Compound  Space group  System  Theory  Calculated E_gap [eV]
Cd2BiI  -  sheet  DFT-HSE06  0.2
tetragonal GeTiO3  #99  -  GW (G0W0@LDA)  3.3